Al6P2AsSb3 (P3m1) was studied in DFT (PBEsol) (remark: doubtful: the gap is so narrow that the bands may be inverted), where its conduction-band effective mass equals 0.37 mₑ.

orthorhombic AlN3Sc2 (Cmcm, orthorhombic) was studied in DFT (r2SCAN), where its conduction-band effective mass equals 0.33 mₑ.

Within rMS-RPBEl, monoclinic ordered CaAl0.5In1.5O4 (Pm, monoclinic) is found to have a conduction-band effective mass of 0.33 mₑ.

Within DFT (LDA), Tl3Ga3SeS2Te3 (P1) (remark: doubtful: the gap is so narrow that the bands may be inverted) is found to have a conduction-band effective mass of 0.26 mₑ.

Within DFT (r2SCAN), orthorhombic BiIn2S6Sb (Pmn21, orthorhombic) is found to have a conduction-band effective mass of 0.44 mₑ.

Rb4SSe (P4/mmm) was studied in hybrid DFT (HSE06), where its conduction-band effective mass equals 0.34 mₑ.

Within DFT (r2SCAN), rhombohedral BeCd2Te4Zn (R3m, rhombohedral) is found to have a conduction-band effective mass of 0.13 mₑ.

Within r²SCAN-L, Ga3AlSb3As (Cm) is found to have a conduction-band effective mass of 0.14 mₑ.

Within hybrid DFT (HSE06), monoclinic BiGe2InTe5 (Cm, monoclinic) is found to have a conduction-band effective mass of 0.36 mₑ.

Within DFT (PBEsol), K2LiScI2Br4 (I4/m) (remark: doubtful) is found to have a conduction-band effective mass of 2.21 mₑ.

Within DFT (PBEsol), rhombohedral Cl6In2RbY (R3, rhombohedral) (remark: doubtful) is found to have a conduction-band effective mass of 2.17 mₑ.

orthorhombic MgP2 (Pna21, orthorhombic) was studied in DFT (PBEsol), where its conduction-band effective mass equals 0.49 mₑ.

Within DFT (r2SCAN), orthorhombic GaO4Ta (Cmmm, orthorhombic) is found to have a conduction-band effective mass of 0.66 mₑ.

cubic BiF6Fr2Rb (Fm-3m, cubic) was studied in DFT (r2SCAN), where its conduction-band effective mass equals 1.00 mₑ.

Within DFT (r2SCAN), monoclinic GaIn2S6Sc (Pm, monoclinic) is found to have a conduction-band effective mass of 0.43 mₑ.

Within DFT (r2SCAN), triclinic BaCu2S3SeTi (P1, triclinic) (remark: doubtful) is found to have a conduction-band effective mass of 1.32 mₑ.

cubic AsLuO6Sr2 (Fm-3m, cubic) was studied in mBEEF, where its conduction-band effective mass equals 0.39 mₑ.

Within DFT (PBEsol), LuNa2GaS4 (I-4) is found to have a conduction-band effective mass of 0.72 mₑ.

Within HSE06+D3(BJ), trigonal HfPt2S3Se3 (P3m1, trigonal) is found to have a conduction-band effective mass of 0.38 mₑ.

SrPb4Se4S (Immm) was studied in hybrid DFT (HSE06) (remark: doubtful), where its conduction-band effective mass equals 0.22 mₑ.

Al5P2Sb3 (C2) was studied in rMGGAC (remark: doubtful), where its conduction-band effective mass equals 0.35 mₑ.

Within DFT (PBEsol), rhombohedral AsBr6CsLi2 (R-3, rhombohedral) is found to have a conduction-band effective mass of 0.74 mₑ.

Within LDA (VWN), B2NP (P-4m2) is found to have a conduction-band effective mass of 0.28 mₑ.

Within DFT (PBEsol), tetragonal Ca4Li2NPSe2 (I4/mmm, tetragonal) is found to have a conduction-band effective mass of 0.25 mₑ.

Within rVV10, rhombohedral H2ILu (R-3m, rhombohedral) is found to have a conduction-band effective mass of 1.59 mₑ.

CdZn4Te5 (P3m1) was studied in DFT (LDA), where its conduction-band effective mass equals 0.07 mₑ.

RbCdYBr3Cl3 (P1) was studied in LAK, where its conduction-band effective mass equals 0.62 mₑ.

Within DFT (r2SCAN), InAl3SbAs3 (P3m1) is found to have a conduction-band effective mass of 0.12 mₑ.

Within SCAN+rVV10, monoclinic AgBaBiSe3 (P21/m, monoclinic) is found to have a conduction-band effective mass of 0.29 mₑ.

Li2Ca2PAs (P-6m2) was studied in HLE16, where its conduction-band effective mass equals 0.59 mₑ.

Within r²SCAN+rVV10+SOC, AuAlSe2 (Pccm) is found to have a conduction-band effective mass of 0.41 mₑ.

tetragonal BaCa2OP2Sr (I4mm, tetragonal) was studied in DFT (PBEsol), where its conduction-band effective mass equals 0.21 mₑ.